Compound & System & Method & Shift of the vacuum level by the adsorbate (relative to the adsorbate-free surface) [eV] \\
\hline
hydroxylated ($\bar{1}$11) surface of monoclinic HfO$_2$ with 2.3 terminal and 2.3 bridging OH groups per nm² & intact adsorbed NEt3, areal coverage of 0.76 per square nanometer & r2SCAN on r2SCAN+rVV10 geometries & -0.64 \\